First-principles data

We ran r2SCAN+rVV10//rev-vdW-DF2 on the reaction C2H4* → 2 CH2* on Mo/N-terminated β-Mo2N(001) (remark: the same calculation in rev-vdW-DF2 missed its lab check) and found that its activation barrier from the adsorbed reactant is 1.63 eV and its energy of the transition state relative to the gas-phase reactant is -0.06 eV.

When the elementary step CH3NH2(ad) → CH3(ad) + NH2(ad) on ε-TaN(10-11) terminated by N atoms is calculated with rev-vdW-DF2 (remark: this method missed its lab check), the activation barrier from the adsorbed reactant is 1.63 eV and the energy of the transition state relative to the gas-phase reactant is -0.25 eV.

When CCCC* → CCC* + C* on Si-terminated PtSi(011) (b < a < c setting) is calculated with optB88-vdW//rev-vdW-DF2 (remark: the same calculation in rev-vdW-DF2 missed its lab check; the surface itself rearranges), the activation barrier from the adsorbed reactant is 2.93 eV.

When the reaction BH* → B* + H* on Mo(110) precovered with 23.2 B per nm² (1.12 nm² cell) is calculated with optB88-vdW//rev-vdW-DF2 (remark: the same calculation in rev-vdW-DF2 missed its lab check on clean surfaces' barriers), the activation barrier from the adsorbed reactant is 0.12 eV, the reverse activation barrier from the separately adsorbed products is 0.52 eV and the energy of the transition state less that on the clean surface, both relative to the gas is -0.70 eV.